Simulation summary

* SrLaZnRuO6 (10-2) surface in Pc, No. 7: r2SCAN (remark: may be polar) surface energy per unit area 1.30 J/m2
* ScInTe3 in R3c, No. 161: r2SCAN+rVV10 bulk modulus K 52 GPa